DFT results

According to HSE06, rhombohedral In7As3Sb4 [R3m] has an E_f of -0.26 eV/atom. According to r²SCAN, an Os dopant on a Ru site in tetragonal RuFeIr6 [P4/mmm] (1/4 substitution) has a mean density of states in a window of roughly ±0.4 eV centred on EF of 0.810 states/eV per atom, a net μ_spin per cell of 0.000 μ_B and a largest single-site spin moment (m_max) of 3.351 μ_B. At the HSEsol level, the (10-10) surface of Al3PAs2 [P63mc] (6.9 Å film) shows an IP of 5.95 eV. At the PET-MAD-S 1.6 (machine-learned potential) level, a neutral S vacancy (site 4 of 4) in monoclinic Sn4S4Se3Te [Pm] (24-atom supercell, referenced to the pure elements) (remark: doubtful: it includes the strain energy of another functional's geometry) shows a formation enthalpy of 1.81 eV. According to PBEsol, a neutral Zn vacancy in cubic ZnN2O6 [Pa-3] (36-site supercell) has a net μ_spin per cell of 2.001 μ_B and a largest single-site spin moment (m_max) of 0.103 μ_B. According to PET-OMat-S (machine-learned potential), W substituting for Zr (site 1 of 2) in Hf2Zr2NbN5 [C2] (1 in 6) has an energy of substitution of 3.54 eV. At the r²SCAN level, a Sn dopant on an As site (8-fold site) in tetragonal RbZn4As3 [P4/mmm] (1/12 substitution) shows a calculated E_LUMO − E_HOMO of 0.000 eV. According to SevenNet-0+D3(BJ) (machine-learned potential), ZrSnSSe3 [Pm] has a frequency of the lowest Γ-point optical mode (negative values denote imaginary frequencies) of 38.57 cm-1. At the GAM level, triclinic Y2Sc2Ag3Hg5 [P1] shows a mean density of states in a window of roughly ±0.4 eV centred on EF of 0.645 states/eV per atom. At the LDA level, the (11-20) face of trigonal ordered In0.5Al0.5As [P3m1] (16.6 Å thick film) shows an IP of 5.04 eV. According to HSE06, the (010) face of monoclinic CsAsH2 [Cm] (14.8 Å thick film) has an electron affinity (EA) of 1.35 eV. According to SCAN+rVV10, the (001) face of tetragonal CdSn4Se5 [I4/mmm] (14.7 Å thick film) has an electron work function of 4.32 eV. According to r²SCAN, a Hf dopant on a Zr site (next to 6 C) in trigonal Zr8In2C3N3 [P-3m1] (1/24 substitution) (remark: doubtful) has a mean density of states in a window of roughly ±0.4 eV centred on EF of 0.254 states/eV per atom. According to MS2, the (110) face of rock salt strontium sulphide (8.4 Å thick film) (remark: doubtful: it includes the strain energy of another functional's geometry) has a specific surface energy of 0.88 J m-2. At the PBEsol level, neutral antisite P on the As sublattice (site 2 of 2) in monoclinic In3PAsSb [Pm] (24-atom supercell, referenced to the pure elements) shows a formation enthalpy of 0.08 eV. According to HSE06, monoclinic ordered Hg0.375Zn0.625S [Pm] has a calculated largest Eg near the Fermi energy of 1.811 eV and a calculated E_LUMO − E_HOMO of 1.811 eV. According to PET-MAD-S 1.6 (machine-learned potential), In6NSb2PAs2 [Cm] has a polycrystalline P-wave velocity of 3.915 km/s, a polycrystalline transverse sound velocity of 2.001 km/s and a Debye characteristic temperature from elastic data of 221.7 K. According to LDA, tetragonal Ni8In2Bi [P4/mmm] has a mean density of states in a window of roughly ±0.4 eV centred on EF of 1.087 states/eV per atom. At the HSE06 level, a Na dopant on a Sr site in orthorhombic SrSc2TiO6 [Pmn21] (1/4 substitution) shows a calculated largest Eg near the Fermi energy of 3.068 eV, a calculated E_LUMO − E_HOMO of 1.817 eV, a net μ_spin per cell of 1 μ_B and a largest single-site spin moment (m_max) of 0.731 μ_B. At the LDA level, a neutral Pd vacancy (site 5 of 5) in tetragonal MoPd12Au3 [P4/mmm] (32-site supercell) shows a mean density of states in a window of roughly ±0.4 eV centred on EF of 1.113 states/eV per atom. At the r²SCAN+rVV10 level, the (100) face of orthorhombic CaZn2GaAl [Imm2] (10.2 Å thick film) shows an electron work function of 4.05 eV. According to PBEsol, a neutral Cu vacancy (site 1 of 2) in orthorhombic InCu3O2 [Ibam] (36-site supercell) has a mean density of states in a window of roughly ±0.4 eV centred on EF of 0.233 states/eV per atom. At the GAM level, rhombohedral Ru3PtGa4 [R-3m] (remark: doubtful: it includes the strain energy of another functional's geometry) shows an E_f of -0.71 eV/atom. At the MS1 level, triclinic Ga2Al2S2TeSe3 [P1] shows a CBM effective mass of 0.32 m₀. At the PBEsol level, the (100) surface of CsAc2F7 [Cmmm] (15.5 Å film) shows a calculated smallest direct gap of 5.682 eV. At the r²SCAN level, a Cd dopant on a Pd site (site 1 of 5) in tetragonal MgPd14Sb [P4/mmm] (1/28 substitution) shows a lattice parameter a of 5.629 Å, a lattice parameter c of 7.770 Å, an average of the 12 shortest interatomic distances from the doping site of 2.808 Å and a ΔV/V (per-atom volumes) of 0.853 %. According to PET-MAD-S 1.6 (machine-learned potential), an In dopant on a Sc site in tetragonal ScZrTe [P4/nmm] (1/8 substitution) has an energy of substitution of 2.33 eV. According to r²SCAN, orthorhombic MgCd5Y3Ag3 [Imm2] has an E_f of -0.29 eV/atom. According to HSE06, CrNi5 [P-62m] has a magnetic moment of 1.11 μ_B/atom. At the HSE06 level, monoclinic Al6P5As [C2] shows a Debye characteristic temperature from elastic data of 527.0 K. According to PBEsol, the (010) face of monoclinic Li3Tl2Br5 [C2/m] (8.3 Å thick film) has a calculated band gap of 3.53 eV. According to r²SCAN+D3(BJ), the (111) surface of Sc6In2O [Fm-3m] (5.1 Å film) has an electron work function of 3.98 eV.